First-principles data

MgLaIrGe<sub>2</sub> [I-4m2, no. 119], uniaxially strained by +3.6% along [001]; HSEsol; volume per atom 19 Å³ per atom